{"formula": "ordered YTa₀.₅Nb₀.₅Sn", "sg": "P4̄m2, #115", "case": "sheared by +4.5% between the [110] and [001] axes", "xc": "GGA-PBEsol", "density of states within about 0.2 eV of the Fermi energy [states/eV per atom]": 1.043, "strain-induced change in total energy [meV per atom]": 7.403, "stress in shear [GPa]": 2.277}
{"formula": "CoTa₇", "sg": "Im3̄m, #229", "xc": "MS-B86bl", "density of states within about 0.2 eV of the Fermi energy [states/eV per atom]": 1.028}
{"formula": "PtTi₂ZrSi₄", "sg": "Pm, #6", "case": "biaxially strained by +1.6% in the (001) plane, cell otherwise fixed", "xc": "GGA-PBEsol", "density of states within about 0.2 eV of the Fermi energy [states/eV per atom]": 0.590, "strain-induced change in total energy [meV per atom]": 8.068, "average of the two in-plane principal stresses (tension taken as positive) [GPa]": 5.246}
{"formula": "Hg2ZnS2Se", "sg": "I4mm", "xc": "rSCAN", "density of states within about 0.2 eV of the Fermi energy [states/eV per atom]": 0.271}
{"formula": "CoNi₂Si", "sg": "F4̄3m, #216", "xc": "r2SCAN meta-GGA", "density of states within about 0.2 eV of the Fermi energy [states/eV per atom]": 1.016, "mean Fermi speed [10⁵ m/s]": 1.957, "isotropic shear modulus μ (Hill approximation) [GPa]": 40.74, "aggregate Young's modulus Y (VRH) [GPa]": 115.9, "elastic tensor component C11 [GPa]": 247.3, "elastic tensor component C12 [GPa]": 247.0}
{"formula": "MoP₂", "sg": "C2/m, #12", "case": "uniaxial strain ∥ [001]: +2.4%", "xc": "rev-vdW-DF2", "density of states within about 0.2 eV of the Fermi energy [states/eV per atom]": 0.233}
{"formula": "Cu₅Ni₂", "sg": "R3̄m, #166", "xc": "GGA-PBEsol", "density of states within about 0.2 eV of the Fermi energy [states/eV per atom]": 0.760, "spin polarisation in the vicinity of the Fermi level [%]": -48.39, "maximum spin magnetic moment on a single atom [Bohr magnetons]": 0.420}
{"formula": "TiNbN", "sg": "P4/nmm, #129", "case": "in the unit cell of NbCrN", "xc": "AM05", "density of states within about 0.2 eV of the Fermi energy [states/eV per atom]": 0.618}
{"formula": "HfSi", "sg": "P63/mmc", "xc": "rSCAN", "density of states within about 0.2 eV of the Fermi energy [states/eV per atom]": 0.159, "mean Fermi speed [10⁵ m/s]": 4.759}
{"formula": "Sc₃As₂S", "sg": "P3̄m1, #164", "xc": "r2SCAN meta-GGA", "density of states within about 0.2 eV of the Fermi energy [states/eV per atom]": 0.299, "isotropic shear modulus μ (Hill approximation) [GPa]": 64.82, "aggregate Young's modulus Y (VRH) [GPa]": 158.0, "elastic tensor component C11 [GPa]": 175.2, "elastic tensor component C12 [GPa]": 47.39, "elastic tensor component C13 [GPa]": 59.19}
{"formula": "PdTeSe", "sg": "Pmn2₁, #31", "xc": "rSCAN", "density of states within about 0.2 eV of the Fermi energy [states/eV per atom]": 0.461}
{"formula": "Co₆BaAs₂", "sg": "P4/mmm, #123", "case": "biaxially strained by +2.4% in the (001) plane, cell otherwise fixed", "xc": "GGA-PBEsol", "density of states within about 0.2 eV of the Fermi energy [states/eV per atom]": 1.115, "spin polarisation in the vicinity of the Fermi level [%]": -34.08, "maximum spin magnetic moment on a single atom [Bohr magnetons]": 1.795, "average of the two in-plane principal stresses (tension taken as positive) [GPa]": 4.308}
{"formula": "CuPd₂Zr", "sg": "I4/mmm, #139", "case": "-1.5% isotropic strain within the (110) plane", "xc": "MS1", "density of states within about 0.2 eV of the Fermi energy [states/eV per atom]": 0.376, "mean Fermi speed [10⁵ m/s]": 5.321}
{"formula": "RuLiSi₂O₆", "sg": "R3, #146", "xc": "GGA-PBEsol", "density of states within about 0.2 eV of the Fermi energy [states/eV per atom]": 0.506, "spin polarisation in the vicinity of the Fermi level [%]": -97.17, "maximum spin magnetic moment on a single atom [Bohr magnetons]": 0.628}
{"formula": "Fe₂CaSi₂", "sg": "I4/mmm, #139", "xc": "GGA-PBEsol", "density of states within about 0.2 eV of the Fermi energy [states/eV per atom]": 0.848, "spin polarisation in the vicinity of the Fermi level [%]": -43.07, "maximum spin magnetic moment on a single atom [Bohr magnetons]": 0.734, "MAE per atom (> 0 for easy axis) [meV per atom]": -0.013, "magnetocrystalline anisotropy energy density (positive for an easy axis) [MJ/m³]": -0.145, "orbital magnetic moment μL of the most magnetic species [Bohr magnetons]": 0.020}
{"formula": "Ag₃Mn", "sg": "Pm3̄m, #221", "xc": "HSE06 hybrid DFT", "remark": "not the ground state", "density of states within about 0.2 eV of the Fermi energy [states/eV per atom]": 0.280, "spin polarisation in the vicinity of the Fermi level [%]": -18.06, "maximum spin magnetic moment on a single atom [Bohr magnetons]": 4.510}